Q: What does HISS give for O vacancy near the amorphous HfO2/amorphous InGaZnO4 interface (2.6 Å into the amorphous InGaZnO4 from interface 2, total charge 0, reaction: the O vacancy + H2 → 2 H on its cations) (remark: one path at one site in one model; not checked against measurements)?
A: The ΔEIS vs. neutral site + H2(g) is 0.65 eV, the relative energy of the transition state (zero: separated neutral site and H2 gas molecule) is 1.27 eV and the final-state energy, EFS, with the bare neutral site and H2 in the gas phase as the energy zero is -0.09 eV.

Q: What does r2SCAN+rVV10 give for SrTiO3 perovskite ((001) film clamped to the lattice of SrIrO3, space group Ima2, pseudocubic axes a ≤ b) (remark: this method missed its lab check; the cell is polar, so this may be a frozen ferroelectric's response; r2SCAN+rVV10 missed a lab check of how strain shifts anatase's soft mode; omits the quantum motion that keeps real SrTiO3 non-polar)?
A: The soft TO mode frequency for E ∥ a is 29 cm^-1, the soft TO mode frequency for E ∥ b is 29 cm^-1, the soft-mode frequency (E ∥ c) is 55 cm^-1, the ratio of the soft-mode dielectric strength to the ionic permittivity along a is 0.37, the soft-mode fraction of the ionic dielectric constant along b is 0.37 and the c-axis soft-mode contribution normalized to the c-axis ionic dielectric constant is 0.12.

Task: estimate the PBEsol ΔSCF on r2SCAN+rVV10 geometries result for a surface Co atom (bonded to 9 Co, and to F of the adsorbate; 0.2 Å above the adsorbate-free surface's top heavy atom; one of 6 alike) beside reacted MoF6 (split into F5Mo (on Co) and F (on Co)) on adsorbate-free Co (0001) facet (surface coverage 1.19 nm⁻²) (remark: its lab check passed, but had no case like this; its calibration, in a metal, may not carry over; other products may be lower; about the mean of a spin-split line).
Answer: Co 2p3/2 binding energy (referenced to the Fermi level, calibrated to one measured line) 778.12 eV

Task: estimate the r²SCAN result for a free-standing 0.67 nm thick (110) film of Rh (Fm-3m) (5 atomic layers, with 9.8 O atoms/nm² adsorbed in an ordered layer on the top face, 300 K, current along [001]) (remark: not checked against measurements; magnetic here, unlike the bulk, perhaps spuriously; functionals differ widely on its moments).
Answer: Sharvin conductance per unit width 6.82 G₀/nm, Sharvin conductance per unit cross section GSh/A 0.785 ×10¹⁵ S/m², conductance per unit cross section relative to bulk in the ballistic limit 0.330, relative conductivity σ/σ_bulk (constant-τ approximation, same τ for both) 0.117, majority-spin ballistic conductance fraction G_maj/(G_maj + G_min) 49 % and ballistic conductance ratio G/G_clean (same crystallographic direction) 0.505